First-principles data

When an inhibitor layer of tris(dimethylamino)(methyl)silane (bound by SiMe(NMe2)3 → SiC5H15N2* + C2H6N*) on clean Mo(110) surface (1.54 nm² supercell) is calculated with optB88-vdW//r2SCAN+rVV10 (remark: r2SCAN+rVV10 missed its lab check on layers' densities and losses), the reaction energy per added molecule (from 0 to 0.7 per nm²) is -3.37 eV, the reaction energy per added molecule (from 0.7 to 1.3 per nm²) is -2.78 eV and the reaction energy per added molecule (from 1.3 to 2 per nm²) is 2.64 eV. When an inhibitor layer of 1,2-ethanedithiol (bound by ethanedithiol → C2H5S2* + ½ H2) on bare TiN(100) surface (1.78 nm² supercell) is calculated with rev-vdW-DF2//r2SCAN+rVV10 (remark: r2SCAN+rVV10 missed its lab check on layers' densities and losses; its electronic state is in doubt), the reaction energy per added molecule (from 3.4 to 3.9 per nm²) is -0.68 eV. We ran rev-vdW-DF2//r2SCAN+rVV10 on an inhibitor layer of (dimethylamino)dimethyl(3,3,3-trifluoropropyl)silane (bound by SiMe2(C2H4CF3)(NMe2) + H* → SiC5H10F3* + C2H7N) on amorphous Al2O3 surface with an OH density of 7.2 nm⁻² (1.11 nm² supercell) (remark: r2SCAN+rVV10 missed its lab check on layers' densities and losses; one patch of a glass that a learned potential made; the slab has a lower form) and found that its reaction energy per added molecule (from 0 to 0.9 per nm²) is -1.10 eV, its reaction energy per added molecule (from 0.9 to 1.8 per nm²) is -1.25 eV and its reaction energy per added molecule (from 1.8 to 2.7 per nm²) is -0.65 eV. When an ordered monolayer of the thiol C10H5F17S (R-SH → RS* + H*, R = 1H,1H,2H,2H-perfluorodecyl, H* on a surface anion) on bare wurtzite ZnO(10-10) is calculated with optB88-vdW on rev-vdW-DF2 geometries (remark: not checked against measurements; a small difference, which magnifies errors), the reaction energy per added molecule (on going from 1.99 to 2.39 per nm², negative if favourable) is -3.2 eV and the reaction energy per added molecule (on going from 2.39 to 2.98 per nm², negative if favourable) is -3.0 eV. When an inhibitor layer of butanoic acid (bound by nPrCOOH → C4H7O2* + ½ H2) on clean Ru(0001) surface (1.57 nm² supercell) is calculated with optB88-vdW//r2SCAN+rVV10 (remark: r2SCAN+rVV10 missed its lab check on layers' densities and losses), the reaction energy per added molecule (from 4.4 to 5.1 per nm²) is -1.73 eV, the reaction energy per added molecule (from 5.1 to 5.7 per nm²) is -1.46 eV, the reaction energy per added molecule (from 5.7 to 6.3 per nm²) is -1.19 eV and the reaction energy per added molecule (from 6.3 to 7 per nm²) is 0.82 eV. When an inhibitor layer of butylamine (bound by BuNH2 → C4H10N* + ½ H2) on clean Cu(111) surface (1.48 nm² supercell) is calculated with optB88-vdW//r2SCAN+rVV10 (remark: r2SCAN+rVV10 missed its lab check on layers' densities and losses), the reaction energy per added molecule (from 0 to 0.7 per nm²) is -0.24 eV, the reaction energy per added molecule (from 0.7 to 1.3 per nm²) is -0.29 eV, the reaction energy per added molecule (from 1.3 to 2 per nm²) is -0.50 eV, the reaction energy per added molecule (from 2 to 2.7 per nm²) is -0.41 eV, the reaction energy per added molecule (from 2.7 to 3.4 per nm²) is -0.32 eV and the reaction energy per added molecule (from 3.4 to 4 per nm²) is -0.48 eV. When an inhibitor layer of aniline (bound by aniline + OH* → C6H6N* + H2O) on amorphous SiO2 surface with an OH density of 4.1 nm⁻² (1.45 nm² supercell) is calculated with ωB97M-V//r2SCAN+rVV10 (remark: r2SCAN+rVV10 missed its lab check on layers' densities and losses; one patch of a glass that a learned potential made; the full layer is unfavourable at 200 °C and 100 Pa; the slab has a lower form; this layer may not form), the reaction energy per added molecule (from 2.8 to 3.4 per nm²) is 0.16 eV and the reaction energy per added molecule (from 3.4 to 4.1 per nm²) is 0.53 eV. When an ordered monolayer of the thiol C11H24S (R-SH → RS* + H*, R = undecyl, H* on a surface anion) on pristine m-HfO2(-111) is calculated with r2SCAN+rVV10 on rev-vdW-DF2 geometries (remark: not checked against measurements; a small difference, which magnifies errors; at one density or more, protons moved, so the layer isn't quite the equation's product), the reaction energy per added molecule (on going from 2.29 to 4.58 per nm², negative if favourable) is -1.7 eV. When an ordered monolayer of the phosphonic acid C12H11O3P (R-PO(OH)2 → RPO3H* + H*, R = biphenyl-4-yl, H* on a surface anion) on adsorbate-free anatase TiO2(101) is calculated with rev-vdW-DF2 (remark: not checked against measurements; a small difference, which magnifies errors; at one density or more, not every molecule is bonded to the surface; at one density or more, protons moved, so the layer isn't quite the equation's product), the reaction energy per added molecule (on going from 3.45 to 5.17 per nm², negative if favourable) is -0.2 eV. When an ordered monolayer of the alcohol C4H10O (R-OH → RO* + H*, R = butyl, H* on a surface anion) on bare Cu2O(111) is calculated with r2SCAN+rVV10 on rev-vdW-DF2 geometries (remark: not checked against measurements; a non-stoichiometric surface may be more stable; a small difference, which magnifies errors; at one density or more, not every molecule is bonded to the surface; at one density or more, protons moved, so the layer isn't quite the equation's product; at one density or more, includes a rearrangement of the surface), the reaction energy per added molecule (on going from 3.23 to 4.84 per nm², negative if favourable) is -1.0 eV. When an inhibitor layer of CF3C2H4SH (bound by CF3C2H4SH → C3H4SF3* + ½ H2) on clean W(110) surface (1.48 nm² supercell) is calculated with optB88-vdW//r2SCAN+rVV10 (remark: r2SCAN+rVV10 missed its lab check on layers' densities and losses; its electronic state is in doubt), the reaction energy per added molecule (from 4 to 4.7 per nm²) is -2.17 eV, the reaction energy per added molecule (from 4.7 to 5.4 per nm²) is -1.42 eV, the reaction energy per added molecule (from 5.4 to 6.1 per nm²) is -1.88 eV and the reaction energy per added molecule (from 6.1 to 6.7 per nm²) is 3.09 eV. When an ordered monolayer of the silanetriol C12H28O3Si (O-H* + R-Si(OH)3 → O-Si(OH)2R* + H2O, R = dodecyl) on 4H-SiC(0001), with one OH on each top Si atom is calculated with rev-vdW-DF2 (remark: not checked against measurements; on the hexagonally stacked one of this polytype's two terraces; the silanes aren't cross-linked; a small difference, which magnifies errors), the reaction energy per added molecule (on going from 3.49 to 4.07 per nm², negative if favourable) is -1.4 eV and the reaction energy per added molecule (on going from 4.07 to 4.88 per nm², negative if favourable) is 2.0 eV. We ran BEEF-vdW on rev-vdW-DF2 geometries on an ordered monolayer of the thiol C11H24S (R-SH → RS* + ½ H2, R = undecyl) on bare Ag(111) (remark: not checked against measurements; without the metal adatoms that real thiolates bind; a small difference, which magnifies errors) and found that its reaction energy per added molecule (on going from 3.97 to 4.63 per nm², negative if favourable) is -1.2 eV and its reaction energy per added molecule (on going from 4.63 to 5.56 per nm², negative if favourable) is -0.8 eV. We ran optB88-vdW on rev-vdW-DF2 geometries on an ordered monolayer of the alkene C12H7F17 (Si-H* + R-CH=CH2 → Si-CH2CH2R*, R = 1H,1H,2H,2H-perfluorodecyl) on H-terminated Si(111) (one H per surface Si atom) (remark: not checked against measurements; a small difference, which magnifies errors) and found that its reaction energy per added molecule (on going from 2.23 to 2.61 per nm², negative if favourable) is -2.4 eV and its reaction energy per added molecule (on going from 2.61 to 3.13 per nm², negative if favourable) is -2.9 eV. When an inhibitor layer of acetic acid (bound by AcOH + OH* → C2H3O2* + H2O) on a-MoO3 with 4.1 OH/nm² (Mo native oxide model) (1.46 nm² supercell) is calculated with rev-vdW-DF2//r2SCAN+rVV10 (remark: r2SCAN+rVV10 missed its lab check on layers' densities and losses; one patch of a glass that a learned potential made), the reaction energy per added molecule (from 0 to 0.7 per nm²) is -0.09 eV, the reaction energy per added molecule (from 0.7 to 1.4 per nm²) is -0.13 eV, the reaction energy per added molecule (from 1.4 to 2 per nm²) is 0.50 eV, the reaction energy per added molecule (from 2 to 2.7 per nm²) is 0.44 eV and the reaction energy per added molecule (from 2.7 to 3.4 per nm²) is -0.14 eV. When an inhibitor layer of iodoethane (bound by EtI + H* → C2H5* + HI) on non-crystalline Si3N4 with 4.3 surface NH2 and 4.3 surface NH per square nanometer (1.16 nm² supercell) is calculated with optB88-vdW//r2SCAN+rVV10 (remark: r2SCAN+rVV10 missed its lab check on layers' densities and losses; one patch of a glass that a learned potential made; the slab has a lower form; this layer may not form), the reaction energy per added molecule (from 0 to 0.9 per nm²) is 0.08 eV, the reaction energy per added molecule (from 0.9 to 1.7 per nm²) is 0.14 eV, the reaction energy per added molecule (from 1.7 to 2.6 per nm²) is 0.19 eV, the reaction energy per added molecule (from 2.6 to 3.4 per nm²) is 0.12 eV and the reaction energy per added molecule (from 3.4 to 4.3 per nm²) is 0.06 eV.